{"formula": "Cu2B2SeS3", "sg": "C2, #5", "case": "F(Se)", "xc": "DFT-HSE06", "transition level ε(+/0) measured from the VBM [eV]": 1.52, "transition level ε(+/0) measured down from the CBM [eV]": 1.05, "transition level ε(0/−) measured from the VBM [eV]": 1.85, "transition level ε(0/−) measured down from the CBM [eV]": 0.72, "transition level ε(−/2−) measured from the VBM [eV]": 2.56, "transition level ε(−/2−) measured down from the CBM [eV]": 0.01}
{"formula": "wurtzite AlN", "case": "Hf(Al)-S(N) pair", "xc": "DFT-HSE06", "binding energy E_b for Hf(Al)^{•} + S(N)^{•} → (Hf(Al)-S(N))^{••} (positive means attraction) [eV]": -0.77, "binding energy E_b for Hf(Al)^{×} + S(N)^{•} → (Hf(Al)-S(N))^{•} (positive means attraction) [eV]": 0.36, "binding energy E_b for Hf(Al)^{×} + S(N)^{×} → (Hf(Al)-S(N))^{×} (positive means attraction) [eV]": 1.05}
{"formula": "Bi5Fe2O12", "sg": "C2/m, #12", "case": "neutral V(Fe), under iron-rich conditions", "xc": "r²SCAN+U", "remark": "Another defect let the crystal relax to a form that is 2 meV per atom lower, so the crystal is unstable at 0 K", "ΔE_f [eV]": 5.74}
{"formula": "(11-20)-oriented YBi2ScO6 surface", "sg": "R3, #146", "case": "top layer O, then O, O and YBi2Sc and, on the other side, top layer O, then O and O", "xc": "DFT-r2SCAN", "surface energy averaged over both terminations [J m⁻²]": 1.09, "occupied surface-state energy relative to the VBM [eV]": 0.56, "empty surface state depth below E_C [eV]": 0.22, "tensile surface stress averaged over both faces and all in-plane directions [N/m]": 0.9}
{"formula": "Zr3O3N2", "sg": "Cmcm, #63", "case": "N(O), Wyck. 4c, x/a = 0, y/b = 0.75, z/c = 0.25", "xc": "r²SCAN with HSE06 band edges", "remark": "further charges may be stable", "number of singly occupied orbitals in the 0 charge state": 1, "number of singly occupied orbitals in the -1 charge state": 0.00}
{"formula": "(100)-oriented Y2MgSi2 surface", "sg": "P4/mbm, #127", "case": "top layer Mg, then Si", "xc": "DFT-r2SCAN", "workfunction [eV]": 3.89}
{"formula": "corundum (Al2O3)", "case": "C(Al)-V(Al) pair", "xc": "DFT-r2SCAN", "remark": "C_Al–v_Al(-4) may not be converged; C_Al–v_Al(-5) may not be converged", "transition level ε(4−/5−) measured from the VBM [eV]": 6.17}
{"formula": "Cd7ZnTe8", "sg": "F-43m", "case": "interstitial Te", "xc": "r²SCAN+rVV10 with HSE06 band edges", "transition level ε(+/0) measured from the VBM [eV]": 0.31, "transition level ε(+/0) measured down from the CBM [eV]": 1.29}
{"formula": "SrSnV2O8", "sg": "C2/c, #15", "case": "Mo(V)", "xc": "r²SCAN with HSE06 band edges", "number of singly occupied orbitals in the +1 charge state": 0.00, "number of singly occupied orbitals in the 0 charge state": 1, "number of singly occupied orbitals in the -1 charge state": 0.00}
{"formula": "(10-17)-oriented MgCdO2 surface", "sg": "R-3m, #166", "case": "top layer a half-occupied layer of Cd, then O", "xc": "DFT-r2SCAN", "empty surface state depth below E_C [eV]": 0.65, "isotropic part of the surface stress tensor (positive for tension) [N/m]": 1.5}
{"formula": "(001)-oriented CuInTiS4 surface", "sg": "Imma, #74", "case": "top layer a half-occupied layer of Cu, then 2 S and, on the other side, top layer a half-occupied layer of Cu, then Ti2S4", "xc": "DFT-r2SCAN", "surface energy averaged over both terminations [J m⁻²]": 0.51, "tensile surface stress averaged over both faces and all in-plane directions [N/m]": 0.3}
{"formula": "Ta3S2", "sg": "Aem2, #39", "case": "isolated Si impurity", "xc": "DFT-r2SCAN", "remark": "it replaces Ta; with a chemical potential of -0.21 eV for the replaced atom", "ΔH_sol (elemental solute reference) [eV]": -0.36}